First-principles data

amorphous InGaZnO4 generated with a cooling rate of 3 K/ps, O atom (neighbours In at 2.10 Å (which has 5 O), In at 2.14 Å (6 O), In at 2.15 Å (6 O); 2.76 Å from the defect) at an O vacancy holding one H (charge +1; as H on metal; the missing O was bonded to 2 In and 1 Ga; nearest metals Ga at 1.9 Å, In at 2.0 Å, In at 2.4 Å, Ga at 3.3 Å and Zn at 3.4 Å) by r2SCAN meta-GGA (remark: such values missed their lab check; a learned potential made the glass) -> oxygen-17 quadrupolar coupling C_Q 3.70 MHz, quadrupolar asymmetry parameter η_Q 0.50